First-principles data

harmonic transition-state theory on optB88-vdW//rev-vdW-DF2 gives the reaction CH3CH2I* → CH2CH2I* + H* on Ru(0001) precovered with 4.9 C2H5 per nm² (1.02 nm² cell) (remark: the same calculation in rev-vdW-DF2 missed its lab check on clean surfaces' barriers; an adsorbed state may be short-lived; the layer has a lower arrangement that the search missed; the barrier may be too high, as the path starts above the reactants' lowest state; the search may have missed a lower arrangement of the layer) a log10 of the reverse rate constant in s⁻¹ at 300 °C, per site at unit coverages of 8.1.